We ran r²SCAN on ScHf$_{3}$Ti$_{2}$ (Amm2) and found that its DOS within ~0.4 eV of E$_{F}$ is 0.900 states/eV per atom, its Γ-point frequency of the computational cell's topmost phonon branch is 240.1 1/cm and its energy of mixing ΔE$_{mix}$ (reference states: ScTi$_{5}$ and ScHf$_{5}$, both in space group P$\bar{6}$2m) is 30.68 meV atom⁻¹.
We ran WC on SbSO (I4/mmm) and found that its DOS within ~0.4 eV of E$_{F}$ is 0.124 states/eV per atom.
When Ca$_{2}$Zn$_{4}$B$_{4}$ON (Cmmm) (using the Ca$_{2}$Co$_{4}$B$_{4}$ON cell parameters) is calculated with HSE06, the DOS within ~0.4 eV of E$_{F}$ is 0.181 states/eV per atom.
We ran GFN1-xTB (tight binding) on W3S8O (Cmmm) (at 4 GPa) and found that its DOS within ~0.4 eV of E$_{F}$ is 0.435 states/eV per atom.
When IrSnTe$_{4}$ (P$\bar{1}$) is calculated with PBEsol, the DOS within ~0.4 eV of E$_{F}$ is 0.413 states/eV per atom.
We ran vdW-DF3-opt2 on Hf3TaTi6Ir2 (R3m) and found that its DOS within ~0.4 eV of E$_{F}$ is 1.112 states/eV per atom and its energy of mixing ΔE$_{mix}$ (reference states: Ta$_{2}$Ti$_{3}$Ir and Hf$_{2}$Ti$_{3}$Ir, both in space group R$\bar{3}$m) is 0.015 meV atom⁻¹.
When Ge4S5Te3 (P3m1) is calculated with LDA, the DOS within ~0.4 eV of E$_{F}$ is 0.383 states/eV per atom.
We ran rVV10 on ordered Ta$_{0.25}$Nb$_{0.75}$S$_{2}$ (C2/m) and found that its DOS within ~0.4 eV of E$_{F}$ is 0.542 states/eV per atom, its modulus of rigidity (Hill average) is 30.04 GPa, its E$_{Hill}$ is 74.40 GPa and its Poisson's ratio from the Hill-averaged bulk and shear moduli is 0.238.
When TiTaGe (P4/nmm) is calculated with LDA, the DOS within ~0.4 eV of E$_{F}$ is 0.641 states/eV per atom.
We ran r²SCAN+SOC on ordered La$_{3}$Zn$_{0.5}$Cd$_{1.5}$ (Amm2) and found that its DOS within ~0.4 eV of E$_{F}$ is 1.086 states/eV per atom and its energy of mixing ΔE$_{mix}$ (reference states: La$_{3}$Zn$_{2}$ and La$_{3}$Cd$_{2}$, both in space group I4/mmm) is 9.172 meV atom⁻¹.
We ran r²SCAN+SOC on CoGe$_{2}$ (Cmce) (under biaxial strain of -1.5% in the (001) plane) and found that its DOS within ~0.4 eV of E$_{F}$ is 0.379 states/eV per atom.
When ordered CeMnSi$_{0.25}$Ge$_{0.75}$ (I4mm) is calculated with SG4 (remark: doubtful: the result may have an error that comes from the set-up or the analysis), the DOS within ~0.4 eV of E$_{F}$ is 1.992 states/eV per atom.
We ran r²SCAN on WInO$_{4}$ (P2$_{1}$/c) and found that its DOS within ~0.4 eV of E$_{F}$ is 0.400 states/eV per atom.
We ran PBEsol on Co$_{3}$NiMn$_{4}$ (Im$\bar{3}$m) and found that its DOS within ~0.4 eV of E$_{F}$ is 0.886 states/eV per atom, its spin polarization near the Fermi level is 49.29 %, its modulus of rigidity (Hill average) is 106.7 GPa, its E$_{Hill}$ is 271.9 GPa, its Γ-point frequency of the computational cell's topmost phonon branch is 313.7 1/cm and its largest on-site spin moment is 2.964 Bohr magnetons.
We ran LDA on ordered GeTe$_{0.25}$Se$_{1.75}$ (P3m1) (remark: doubtful) and found that its DOS within ~0.4 eV of E$_{F}$ is 0.362 states/eV per atom.
We ran HISS+SOC on ordered BaAuAgSn$_{1.5}$Ge$_{0.5}$ (C2) and found that its DOS within ~0.4 eV of E$_{F}$ is 0.296 states/eV per atom.
We ran HSE06 on Ti$_{3}$InO (Pm$\bar{3}$m) and found that its DOS within ~0.4 eV of E$_{F}$ is 0.532 states/eV per atom, its spin polarization near the Fermi level is 26.00 % and its largest on-site spin moment is 0.814 Bohr magnetons.
We ran PBEsol on Sc$_{3}$Hf$_{2}$ZrRu$_{6}$ (Immm) and found that its DOS within ~0.4 eV of E$_{F}$ is 0.530 states/eV per atom, its modulus of rigidity (Hill average) is 87.82 GPa, its E$_{Hill}$ is 227.8 GPa, its Γ-point frequency of the computational cell's topmost phonon branch is 286.4 1/cm, its energy of mixing ΔE$_{mix}$ (reference states: ScZrRu$_{2}$ and ScHfRu$_{2}$, both in space group Fm$\bar{3}$m) is -0.154 meV atom⁻¹ and its Poisson's ratio from the Hill-averaged bulk and shear moduli is 0.297.
When BaSrLa2Au8 (Immm) is calculated with r²SCAN, the DOS within ~0.4 eV of E$_{F}$ is 0.548 states/eV per atom, the Γ-point frequency of the computational cell's topmost phonon branch is 128.8 1/cm and the energy of mixing ΔE$_{mix}$ (reference states: BaLaAu$_{4}$ and SrLaAu$_{4}$, both in space group P6/mmm) is 1.462 meV atom⁻¹.
When tetragonal Au2MgMnN2Ni4 (I4/mmm, #139) is calculated with HSE06 (remark: not the ground state), the DOS within ~0.4 eV of E$_{F}$ is 0.166 states/eV per atom, the spin polarization near the Fermi level is -12.96 % and the largest on-site spin moment is 3.496 Bohr magnetons.
When BaMgAg (P4/nmm) is calculated with HSE12s, the DOS within ~0.4 eV of E$_{F}$ is 0.710 states/eV per atom.
We ran LDA on LiPd$_{2}$Au$_{9}$ (P$\bar{3}$m1) and found that its DOS within ~0.4 eV of E$_{F}$ is 0.325 states/eV per atom.
We ran HSE06 on AgAuSn4Bi6 (P1) and found that its DOS within ~0.4 eV of E$_{F}$ is 0.151 states/eV per atom and its energy of mixing ΔE$_{mix}$ (reference states: AgSn$_{2}$Bi$_{3}$ and AuSn$_{2}$Bi$_{3}$, both in space group Cc) is 0.279 meV atom⁻¹.
We ran WC on hexagonal close-packed Na and found that its DOS within ~0.4 eV of E$_{F}$ is 0.438 states/eV per atom.